Simulation summary

* orthorhombic CsAu₂P(010) surface (space group Cmcm, No. 63), 14.4 Å thick film: BLYP (remark: doubtful: it includes the strain energy of another functional's geometry) surface energy per unit area 0.16 J m-2
* RbInPo (space group Cmcm), (001) surface, 13.8 Å film: r²SCAN surface energy per unit area 0.31 J m-2
* monoclinic barium titanate(001) surface (space group P2₁/m, No. 11), 6.3 Å thick film: vdW-DF2 (remark: doubtful: it includes the strain energy of another functional's geometry) surface energy per unit area 0.43 J m-2
* Pb3Sn2Se2Te3 (space group R3m), (11-20) surface, 6.6 Å film: GGA-PBEsol surface energy per unit area 0.46 J m-2
* D03 Fe₃Ge(110) surface, 6.0 Å thick film: r²SCAN (remark: doubtful: it includes the strain energy of another functional's geometry) surface energy per unit area 1.71 J m-2
* Cs2GeCl5Br (space group I4mm), (100) surface, 3.7 Å film: HISS (remark: doubtful: it includes the strain energy of another functional's geometry) surface energy per unit area 0.12 J m-2
* CsKAgSb (space group Ama2), (110) surface, 10.2 Å film: HSE (remark: doubtful: it includes the strain energy of another functional's geometry) surface energy per unit area 0.38 J m-2
* CrB-type HfAl(110) surface, 6.2 Å thick film: vdW-DF-cx (remark: doubtful: it includes the strain energy of another functional's geometry) surface energy per unit area 2.39 J m-2
* TiNi5Cu2 (space group I4/mmm), (100) surface, 9.0 Å film: EAM (force field) surface energy per unit area 1.71 J m-2
* tetragonal TiVMoCo(110) surface (space group P4mm, No. 99), 10.6 Å thick film: LDA (remark: doubtful: it includes the strain energy of another functional's geometry) surface energy per unit area 2.69 J m-2
* cubic NiCuAl₂(110) surface (space group Fm-3m, No. 225), 10.3 Å thick film: HISS (remark: doubtful: it includes the strain energy of another functional's geometry) surface energy per unit area 1.52 J m-2
* Hf2ZrIrN (space group Cmcm), (110) surface, 9.3 Å film: PET-OMat-S (machine-learned potential) surface energy per unit area 1.81 J m-2